DFT results

compound  symmetry  system  theory  remark  isotropic part of the ¹⁷O hyperfine tensor [MHz]  axial component of the ¹⁷O hyperfine tensor, (A∥ − A_iso)/2 [MHz]  ¹⁷O nuclear quadrupole coupling e²Qq/h [MHz]  local spin population from Voronoi analysis [electrons]
orthorhombic HfO2 (hafnium oxide)  Pca2_1  defect pair of Hf-site Ti and O-site F, charge 0, spin 1/2, on the O site with 3 Hf at a mean 2.10 Å, about C1 symmetry, nucleus: O with 1 Ti at 2.10 Å and 3 Hf at 2.12 to 2.23 Å, 2.1 Å from the atom with the most spin  DD-PBE0 on HSE06 geometries  the electron may be partly the host's own  2.70  -2.19  -1.00  0.017